First-principles data

GLLB-SC predicts that orthorhombic S3 Sr1 in Aea2 (+1.2% (001) biaxial strain) has a hole effective mass (harmonic mean over directions) of 0.873 m_e.
r²SCAN gives tetragonal ordered LaP₀.₂Sb₀.₈ in I4/mmm a volume of 34 A^3/atom.
r²SCAN gives CsLaTe2 in P63/mmc a volume of 44 A^3/atom.
sX-LDA gives orthorhombic Hg1 Se2 Te2 Zn3 in Amm2 a calculated bandgap energy of 1.0 eV.
r²SCAN gives tetragonal Ni1 Pd1 Pt5 Si2 in I4̄m2 a DOS within ~0.2 eV of EF of 0.630 states/eV per atom.
r²SCAN predicts that UCd2O5 in C2/c (+3% biaxial strain in the (001) plane, other dimensions held) has a lowest ω_opt(Γ) (< 0 if imaginary) of 42.59 cm-1, a mean clamped-ion dielectric constant of 4.479 and a polarization-averaged long-wavelength refractive index of 2.116.
PBEsol gives cubic Nb6 Ni1 Pt1 in Pm3̄ a lowest ω_opt(Γ) (< 0 if imaginary) of 93.61 cm-1.
HSE06 gives Sc4PtAu2Ga in R-3m a formation energy from the elements of -1.0 eV atom⁻¹.
PBEsol predicts that hexagonal Ni5 Si1 in P6̄2m (in the Cu₅Si lattice) has a DOS within ~0.2 eV of EF of 1.481 states/eV per atom.
PET-OMat-S (machine-learned potential) predicts that CdZn4Se5 in I4/mmm (remark: without LO-TO splitting) has a highest phonon wavenumber at q = 0 (without LO–TO splitting) of 168 cm-1.
PBEsol gives hexagonal Ga1 Sn2 Ti3 Zr3 in P6̄2m a bulk modulus of 122 GPa.
r²SCAN gives orthorhombic Co1 Mn2 Si3 in Cmmm (+4.5% uniaxial strain parallel to [100]) (remark: doubtful: the average over energy may be far from the value at the Fermi level itself, and can even change the other way) a DOS within ~0.4 eV of EF of 0.393 states/eV per atom.